Simulation summary

Crystal & Symmetry & System & Functional & Result \\
\hline
ordered MgSiAs$_{0.5}$P$_{1.5}$ & C2 & - & r2SCAN meta-GGA & theoretical bandgap energy 1.57 eV \\
Nb$_{2}$TiC$_{3}$ & C2/m & N at infinite dilution & r2SCAN meta-GGA & solution energy of N on the C site -1.51 eV; enthalpy of solution of N substituting for C at the solubility limit 0.37 eV; ΔV per N-for-C substitution -0.9 Å^3 \\